Computed values

Q: What does DFT-r2SCAN give for the trigonal Y2ZrZn3 (10-10) surface (P-3m1, No. 164) (16.8 Å film)?
A: The mean nearest-neighbour (NN) spacing is 2.922 Å, the slab thickness between the outermost nuclei is 15.55 Å and the closest atom–atom distance is 2.824 Å.

Task: estimate the DFT-HSE06 result for the (11-20) surface of Ca4MgTe5 (R-3m) (4.4 Å film).
Answer: mean nearest-neighbour (NN) spacing 2.929 Å, slab thickness between the outermost nuclei 2.632 Å and closest atom–atom distance 2.741 Å

Q: What does DFT-PBEsol give for a (100) film of Mg4Pt2Ga3 (about 14 Å thick (on the ordered crystal's own axes), with In for the outermost Mg)?
A: The mean nearest-neighbour (NN) spacing is 2.642 Å, the thickness between the outermost atoms is 12.73 Å and the minimum distance d_min from a substitution site to any atom in the rest of the slab is 2.853 Å.

Task: estimate the DFT-r2SCAN result for the orthorhombic NiBiTe (100) surface (Pmn2_1, No. 31) (11.9 Å film).
Answer: mean nearest-neighbour (NN) spacing 2.525 Å, slab thickness between the outermost nuclei 10.03 Å and closest atom–atom distance 2.406 Å